At the transition-state theory on HSE06-D3(BJ)//r2SCAN+rVV10 level, the etch step (*O)2SiF(OH) + HF(g) + H2O(g) → (*O)2SiF2 + H2O(g) + H2O(g) (HF replacing OH, with H2O as the proton's relay) on α-quartz SiO2(0001) surface with 9.7 geminal OH groups per nm² (cell area 1.44 nm²) (remark: r2SCAN+rVV10 missed its lab check on barriers; the products lie above the transition state) shows a log10 of the rate constant in s⁻¹ for passage from the adsorbed state through the TS at 25 °C of -4.3, a log10 of the rate constant in s⁻¹ for passage from the adsorbed state through the TS at 250 °C of 2.9 and a log10 of the rate constant in s⁻¹ for passage from the adsorbed state through the TS at 600 °C of 6.7.